Task: estimate the binary-encounter-Bethe (BEB) theory on Hartree-Fock orbitals with an ωB97M-V threshold result for gaseous P(OEt)2 (name: diethoxophosphorus) (remark: not checked against measurements).
Answer: total ionization cross section at an incident electron energy of 8 eV 0.117 Å², total ionization cross section at an incident electron energy of 10 eV 0.430 Å², total ionization cross section at an incident electron energy of 12 eV 0.764 Å², total ionization cross section at an incident electron energy of 15 eV 1.82 Å², total ionization cross section at an incident electron energy of 20 eV 5.01 Å² and total ionization cross section at an incident electron energy of 30 eV 10.3 Å²

Task: estimate the binary-encounter-Bethe (BEB) theory on Hartree-Fock orbitals with an ωB97M-V threshold result for gaseous Ir(C5Me5)(C2H4)2 (name: bis(ethylene)(pentamethylcyclopentadienyl)iridium) (remark: not checked against measurements; Hartree-Fock's electronic state may differ from DFT's).
Answer: total ionization cross section at an incident electron energy of 8 eV 0.309 Å², total ionization cross section at an incident electron energy of 10 eV 1.22 Å², total ionization cross section at an incident electron energy of 12 eV 2.99 Å², total ionization cross section at an incident electron energy of 15 eV 6.48 Å², total ionization cross section at an incident electron energy of 20 eV 14.9 Å² and total ionization cross section at an incident electron energy of 30 eV 27.6 Å²

Task: estimate the binary-encounter-Bethe (BEB) theory on Hartree-Fock orbitals with an ωB97M-V threshold result for gaseous Mo(PhEt)2 (name: bis(ethylbenzene)molybdenum) (remark: not checked against measurements; Hartree-Fock's electronic state may differ from DFT's).
Answer: total ionization cross section at an incident electron energy of 8 eV 3.53 Å², total ionization cross section at an incident electron energy of 10 eV 5.76 Å², total ionization cross section at an incident electron energy of 12 eV 8.42 Å², total ionization cross section at an incident electron energy of 15 eV 12.9 Å², total ionization cross section at an incident electron energy of 20 eV 21.7 Å² and total ionization cross section at an incident electron energy of 30 eV 34.4 Å²

Q: What does binary-encounter-Bethe (BEB) theory on Hartree-Fock orbitals with an ωB97M-V threshold give for gaseous BH(PH3) (name: hydrido(phosphine)boron) (remark: not checked against measurements)?
A: The total ionization cross section at an incident electron energy of 8 eV is 0.143 Å², the total ionization cross section at an incident electron energy of 10 eV is 0.741 Å², the total ionization cross section at an incident electron energy of 12 eV is 1.32 Å², the total ionization cross section at an incident electron energy of 15 eV is 2.11 Å², the total ionization cross section at an incident electron energy of 20 eV is 3.79 Å² and the total ionization cross section at an incident electron energy of 30 eV is 6.01 Å².